- Th₂N₂S (P3̄m1): hybrid DFT (HSE06) formation energy -2.2 eV per atom
- PbCd₂TiO₆ (R3): DFT (r2SCAN) bulk modulus B 145 GPa
- Hf(CN₂)₂ (Pn3̄m): DFT (r2SCAN) interband spacing to the next-higher band at the electron band edge 0.00 eV, minimum splitting between the top two valence bands near the VBM 0.00 eV, minimum eigenvalue of the hole effective-mass tensor 1.25 mₑ, effective hole mass m_h* along the direction of largest mass 1.25 mₑ, energy separation between the VBM and the opposite-spin valence band edge 0.00 eV, energy separation to the next band at the valence band maximum 0.00 eV
- h-BN-type MgO, temperature: 300, mass of: O, mass: 24.3: Boltzmann equation in r2SCAN, with O's mass set to 24.3 share of κ_lat due to interband phonon tunnelling at 300 K (r2SCAN, Boltzmann equation, mass substitution on one element) 0.27 %, Γ_4ph/Γ_total of heat-carrying phonons at 300 K (r2SCAN, BTE, mass of one element changed) 7.5 %, mean free path Λ_50 at which the normalized cumulative κ_lat reaches 0.5 (r²SCAN BTE, one element's mass modified, T = 300 K) 70.9 nm, a-axis lattice thermal conductivity κ_lat at 300 K with mass substitution on one element (r2SCAN, phonon BTE) 64.16 W m⁻¹ K⁻¹, b-axis lattice thermal conductivity at 300 K (BTE, r2SCAN) with the atomic mass of one element changed 64.16 W m⁻¹ K⁻¹, κ_L along c at 300 K (r2SCAN BTE, mass of one atomic species changed) 146.09 W m⁻¹ K⁻¹
- CdP2 (Pna21), (100) surface: DFT (r2SCAN) surface energy 0.5 J/m^2
- CaYIr₃Ga (R3m), spin-orbit: if heavy: Eliashberg theory (on r2SCAN's linear response, with PBEsol's spin-orbit correction) r2SCAN superconducting coherence length in the clean limit, including any spin-orbit correction 19 nm, r2SCAN Fermi-surface spread of the superconducting gap Δ_k, including any spin-orbit correction 41 %, λ_ep⟨(ħω)²⟩ in r²SCAN, including any correction for spin–orbit coupling 145 meV²
- BaPr₃Cu₄ (P3m1): r2SCAN+rVV10 bulk modulus B 36 GPa
- La₂NiP₂ (P6₃/mmc): DFT (r2SCAN) formation energy -1.5 eV per atom